First-principles data

Sb<sub>2</sub>Te<sub>3</sub> [Pnma, No. 62], nanosheet, number of layers: 1; DFT (LDA) (remark: doubtful: it includes the strain energy of another functional's geometry); ΔH<sub>f</sub>: 0.01 eV/atom
Hf<sub>4</sub>CN<sub>2</sub>(100) surface [I4/mmm, No. 139], thickness t = 11.2 Å; DFT-r2SCAN; density of states N(E) averaged over approximately E<sub>F</sub> ± 0.2 eV: 0.463 states/eV per atom
PtNiGe<sub>2</sub>(010) surface [Pmc2<sub>1</sub>, No. 26], thickness t = 12.1 Å; DFT-PBE; specific surface energy: 1.55 J/m²
BaSrCa<sub>8</sub>(110) surface [P4/m, No. 83], thickness t = 6.2 Å; DFT-r2SCAN; work function Φ: 2.76 eV
Mo, (110) thin film, roughly 9 Å in thickness, outermost Mo sites occupied by Fe; revPBE; magnetic moment per atom: 1.28 Bohr magnetons per atom
HfTi<sub>2</sub> [C2/m, No. 12]; DFT (LDA) (remark: doubtful: it includes the strain energy of another functional's geometry); ΔH<sub>f</sub>: 0.07 eV/atom
LaCuGa<sub>3</sub> [I4mm, No. 107], neutral Ga vacancy (5-fold site), 25-atom supercell, referenced to the pure elements; DFT-PBEsol; ΔE<sub>f</sub>: 1.94 eV
MgZnGa4O8 [F-43m], neutral Zn-on-Ga antisite, 28-atom cell; PBE+D3; net magnetic moment of the simulation cell (spin only): 1 Bohr magnetons; largest local spin magnetic moment μ<sub>spin</sub>: 0.115 Bohr magnetons
HfTi<sub>4</sub>N<sub>5</sub> [R-3m, No. 166], C substitutional on N (site 2 of 3), sublattice concentration 1/20; SevenNet-0 (machine-learned potential); substitutional energy: 1.59 eV
Cs<sub>7</sub>KF<sub>8</sub> [Fm-3m, No. 225]; DFT-r2SCAN; conduction-band effective mass: 0.43 m_0
Ti2SiGe [C2/m], (100) surface, 4.3 Å film; DFT-PBE (remark: doubtful: it includes the strain energy of another functional's geometry); specific surface energy: 0.89 J/m²
LaRu<sub>2</sub>P<sub>2</sub> [I4/mmm, No. 139], Sr substitutional on La, sublattice concentration 1/5; DFT-PBE; substitutional energy: 0.71 eV
Fe<sub>2</sub>NiSe<sub>3</sub> [P2<sub>1</sub>/m, No. 11], nanosheet, number of layers: 1; rev-vdW-DF2; ΔH<sub>f</sub>: -0.19 eV/atom
ScAlN<sub>2</sub>(010) surface [Pmmn, No. 59], thickness t = 6.5 Å; DFT-PBEsol; electron affinity: 2.89 eV
GeSiC<sub>2</sub> [P3m1, No. 156], neutral C vacancy (next to 1 Ge and 3 Si), referenced to the elemental phases, 32 atoms per supercell, biaxial ε<sub>∥</sub> = -1% in (0001); DFT-r2SCAN (remark: doubtful: it includes the strain energy of another functional's geometry); ΔE<sub>f</sub>: 4.26 eV
CoNiSi4 [P-1], neutral Si interstitial, 36-atom cell; DFT-PBE; density of states N(E) averaged over approximately E<sub>F</sub> ± 0.4 eV: 0.199 states/eV per atom